| formula | space group | system | functional | remark | result |
|---|---|---|---|---|---|
| monoclinic ZrO2 | No. 14 | substitutional Sn on the Zr site (SnZr), total spin moment of 1 μB in the +1 charge state and 0 μB in the 0 charge state | HSE06 + one-dimensional multiphonon theory | the host also self-traps holes; from an extrapolated curve; such values missed their lab check badly, and real capture can be far faster | direct multiphonon-emission cross section for valence-band hole capture at 300 K, q = 0 9.1e-16 cm²; direct multiphonon-emission cross section for valence-band hole capture at 150 K, q = 0 1.6e-16 cm²; direct multiphonon-emission cross section for valence-band hole capture at 450 K, q = 0 2.2e-15 cm²; direct multiphonon hole capture coefficient at 300 K for the defect in charge state 0 5.8e-09 cm³/s; local Arrhenius activation energy of the cross-section for capturing a hole at charge 0, near 300 K 0.06 eV |
| β-Ga2O3 | C2/m | Al on Ga's site next to a vacancy of O, on the O site with 3 Ga neighbours at a mean 1.91 Å and the Ga site with 6 O neighbours at a mean 2.00 Å, net spin 1 μB at charge +1 and 0 μB at charge 0, in a metastable form at charge 0 | HISS + one-dimensional multiphonon theory with HSE06 coupling | one charge is never the lowest (negative U); the pair isn't bound at some charges; one vibration describes it poorly; the host also self-traps holes; such values missed their lab check badly, and real capture can be far faster | direct multiphonon-emission cross section for valence-band hole capture at 300 K, q = 0 3.9e-19 cm² |
| c-Si | - | substitutional Sb dopant next to a substitutional As dopant (SbSi–AsSi), total spin moment of 0 μB in the +2 charge state and 1 μB in the +1 charge state | r²SCAN + one-dimensional multiphonon theory with HSE06 coupling | the pair isn't bound at some charges; from an extrapolated curve; other routes probably dominate; such values missed their lab check badly, and real capture can be far faster | direct multiphonon-emission cross section for conduction-band electron capture at 300 K, q = +2 6.9e-20 cm² |